gas-phase reaction Cr(CO)5(PH3) → Cr(CO)4(PH3) + CO by a collision-limit estimate on r2SCAN-D4//PBE0-D3(BJ) (remark: not checked against measurements) → common logarithm of an upper bound on the high-pressure-limit rate constant in s⁻¹ at 200 °C -2.1, common logarithm of an upper bound on the high-pressure-limit rate constant in s⁻¹ at 300 °C 1.6, common logarithm of an upper bound on the high-pressure-limit rate constant in s⁻¹ at 400 °C 4.2
Si dangling bond (backed by three O) with B in place of the Si near the interface of SiO2 on Si0.75Ge0.25(110) strained to Si, 4.3 Å deep in a-SiO2, measured from interface 2 by r2SCAN meta-GGA (remark: one site in one model; not checked against measurements) → passivation reaction energy (negative if exothermic) exchanging atoms with α-rhombohedral B and Si (Fermi level at mid-gap of Si0.75Ge0.25) -1.59 eV
a shorted capacitor of tetragonal (P4mm) KNbO3 (001) between TiC(001) electrodes, 17 cation planes thick, ending in KO, rock-salt TiC strained to fit the film, abrupt single-domain model by r2SCAN+rVV10 (remark: not checked against measurements) → lowest eigenvalue of the in-plane strain tensor of the electrode matched to the film (tension positive) -8.1 %, electrode ε_1 (higher principal value, matched to film, tensile +) -8.1 %
a-InGaZnO (In:Ga:Zn = 2:1:3), Zn atom (with a share of the trapped electrons; neighbours O at 1.94 and 2.10 Å; nearest metal Zn at 2.59 Å; 2.65 Å from the defect) at interstitial H (charge -1; as a hydroxyl; nearest metals Zn at 2.5 Å, Zn at 2.6 Å, In at 2.7 Å, In at 2.9 Å and Zn at 2.9 Å) by r2SCAN meta-GGA (remark: such values missed their lab check; a learned potential made the glass; it may ionize in a larger cell; metals trap two of the electrons, and in HSE06 such forms are almost never as stable as charge +1) → QCC C_Q for Zn-67 32.0 MHz, electric-field-gradient (EFG) asymmetry η 0.68
diamond cubic Si (Fd-3m), Al on Si's site next to Au on Si's site, charge -1, spin 1/2, about Cs symmetry, nucleus: Si with 4 Si at 2.35 to 2.37 Å, 2.36 Å from the atom with the most spin, mean of 2 alike by HSE06 hybrid DFT → atomic spin population (Voronoi partitioning) 0.038 electrons, l = 0 projected spin population in the atom's PAW sphere 0.002 electrons, site-projected net spin of p character (PAW sphere) 0.009 electrons, d contribution to the site's PAW-sphere spin magnetisation 0.003 electrons
Sn substituting for Al at the Σ5 (310)[001] symmetric tilt grain boundary in CsCl-type RuAl, substituting for Al 2.6 Å from the boundary plane, one solute atom per 0.84 nm² by r2SCAN meta-GGA (remark: not checked against measurements) → solute binding energy relative to a substitutional site in bulk RuAl, negative if bound 0.15 eV
3C-SiC:Sn (F-43m, 1.56% of C sites, [Sn] = 7.6×10²⁰ cm⁻³), periodically repeated neutral dopants, lattice constants fixed at the undoped r2SCAN values, no SOC by LAK on r2SCAN geometries (remark: not checked against measurements) → computed mean energy of the second-lowest impurity band in the gap (above the valence band edge) 1.07 eV, computed bottom of the second-lowest impurity band in the gap (above the valence band edge) 0.91 eV, computed top of the second-lowest impurity band in the gap (above the valence band edge) 1.23 eV, filling of the second-lowest impurity band in the gap 100 %, share on Sn of the second-lowest impurity band in the gap 33 %, share on Sn's neighbors of the second-lowest impurity band in the gap 20 %
organosilicate glass (SiCOH) with CH2 as a quarter of its bridges (modelled as Si32C16O48H32), one Kr atom, at one cell's lowest site, centred 2.74 Å from the nearest atom of the undisturbed glass, closest contact Kr to H 2.86 Å, at rest by r2SCAN+rVV10 (remark: the glass is a bond-switching model) → highest harmonic frequency of the guest (host atoms fixed) 70 cm-1, harmonic vibrational frequency of the guest's 2nd highest mode with the glass atoms frozen 50 cm-1, 3rd highest harmonic frequency of the guest (host atoms fixed) 30 cm-1
a-InGaZnO (In:Ga:Zn = 2:1:2), O atom (bonded to 1 In and 2 Ga; 3.67 Å from the defect) at interstitial H (charge +1; as a hydroxyl; nearest metals In at 2.5 Å, Ga at 2.7 Å, In at 2.7 Å, In at 2.9 Å and Ga at 2.9 Å) by r2SCAN meta-GGA (remark: such values missed their lab check; a learned potential made the glass) → oxygen-17 quadrupolar coupling C_Q 4.44 MHz, electric-field-gradient (EFG) asymmetry η 0.64
β-Si3N4(0001) terminated with 6.0 NH2 and 6.0 NH groups per nm², reaction N-HfCl(NH2)2* + NH3 → N-Hf(NH2)3* + HCl (co-reactant's ligand exchange; following N-H* + HfCl4 → N-HfCl3* + HCl and then N-HfCl3* + NH3 → N-HfCl2(NH2)* + HCl and then N-HfCl2(NH2)* + NH3 → N-HfCl(NH2)2* + HCl; the grafted Hf is bonded to one N and three NH2 of the surface), in-plane supercell area 1.50 nm² by rev-vdW-DF2//r2SCAN+rVV10 (remark: not checked against measurements) → E_ads before reaction (negative = bound) -0.46 eV, reaction energy with both reactants and products at infinite separation 1.52 eV, reaction energy from separated reactants to adsorbed products, before desorption -0.17 eV, desorption energy E_des (gaseous product) 1.69 eV
bare monoclinic HfO2(001) substrate, ordered monolayer of the phosphonic acid C6H7O3P (R-PO(OH)2 → RPO3H* + H*, R = phenyl, H* on a surface anion), 2-molecule cell, 2.53 molecules/nm² by optB88-vdW on rev-vdW-DF2 geometries (remark: this kind of calculation missed its lab check; such changes were mostly too negative; protons moved, so the layer isn't quite the equation's product; includes a rearrangement of the surface) → coating-induced work function change Δφ from the vacuum level shift under flat-band conditions -2.33 eV
sublimation of 2 mol of solid ZnCl2 to 1 mol of gaseous Zn2Cl4, framework structure, space group I-42d, 2 formula units per primitive cell by rev-vdW-DF2 (remark: this method missed its lab check on differences between like compounds; probably too high, as the crystal has no thermal expansion or disorder) → ΔS_sub(298 K, 1 bar) 217 J/(mol K)
a 2-atom Ru cluster on bare InP(110), lowest form found, including any reaction with the surface by GGA-PBEsol (remark: the same calculation in r2SCAN+rVV10 missed its lab check; an atom lies within the surface; may include a change of the surface itself; it reacts with the surface, and a lower structure may well be missing) → binding energy per atom relative to isolated adatoms (positive = bound) 0.86 eV
amorphous SiO2 with 4.1 OH per nm², reaction O-H* + SiMe2Cl2 → O-SiMe2Cl* + HCl (SiMe2Cl2 = dichlorodimethylsilane), 1.45 nm² cell by ωB97M-V//r2SCAN+rVV10 (remark: r2SCAN+rVV10 missed its lab check on barriers; one patch of a glass that a learned potential made; the adsorbed and transition states count from slightly different forms of the surface; the reference surface relaxed to a lower form; the slab has a lower form) → activation barrier from the adsorbed state 1.06 eV
ZrSi2 (Cmcm), Ge on Si's site, the 4c Si site whose nearest neighbor is Si at 2.39 Å by r2SCAN meta-GGA → relaxation volume V_rel calculated with a supercell of 216 lattice sites 2.4 Å3, shortest defect–Si distance 2.46 Å, QTAIM charge of the Ge defect atom -0.94 e
clean Mo(110), Cl atom (in Cl3W; bonded to W, and to 3 Mo of the surface) of the adsorbed product of the step WCl4* → WCl3* + Cl* (earlier: WCl5 dissociates at its bond to Cl), adsorbate coverage of 0.89 per nm² by PBEsol ΔSCF on r2SCAN+rVV10 geometries (remark: its lab check passed, but had no case like this; the product may have lower forms) → Cl 2p3/2 core-level binding energy relative to E_F (calibrated against one experimental peak) 199.77 eV